Janus SnSSe, 2D slab, 1-layer slab by PBE+D3(BJ) → mean nearest-neighbour (NN) spacing 2.641 Å, thickness between the outermost atoms 3.084 Å, unit-cell edge length a 3.745 Å
wurtzite GaSb [P63mc], (10-10) surface, 14.9 Å film by DFT (PBEsol) → mean nearest-neighbour (NN) spacing 2.624 Å, film thickness t from the outermost nuclear positions 13.01 Å, shortest interatomic contact 2.569 Å
rutile WO2, (001)-oriented surface, 6.7-Å-thick slab by DFT (PBEsol) → mean nearest-neighbour (NN) spacing 1.929 Å, film thickness t from the outermost nuclear positions 5.164 Å, shortest interatomic contact 1.900 Å
AlGaCl6 [C2], 2D slab, 2L by PBE+D3(BJ) → mean nearest-neighbour (NN) spacing 2.339 Å, thickness between the outermost atoms 8.624 Å, mean interlayer spacing ⟨d⟩ 5.919 Å